First-principles data

1. InFe₃O₆ (space group Cm, no. 8): r²SCAN+U E_f -1.7 eV atom⁻¹
2. Be₂Cu₂O₅ (space group Pmna, no. 53): r²SCAN E_f -1.5 eV atom⁻¹